{"compound": "ordered Ta₀.₇₅Nb₀.₂₅W", "space_group": "Pmmm", "system": "Sc at the Ta position (site 1 of 2), x_Sc = 16.7%", "method": "r²SCAN", "density of states within about 0.4 eV of the Fermi energy [states/eV per atom]": 0.859}
{"compound": "HfNi2ZnAl4", "space_group": "I4/mmm", "method": "optB88-vdW", "density of states within about 0.4 eV of the Fermi energy [states/eV per atom]": 0.378}
{"compound": "Ti₂MnIr₂NiAl₂", "space_group": "P4̄m2", "system": "Ru at the Ir position (site 1 of 2), substituted fraction x = 1/8", "method": "PBEsol", "density of states within about 0.4 eV of the Fermi energy [states/eV per atom]": 0.514}
{"compound": "CuSbSnS4", "space_group": "Imma", "system": "neutral H interstitial, 28-atom cell", "method": "PBEsol", "density of states within about 0.4 eV of the Fermi energy [states/eV per atom]": 0.220}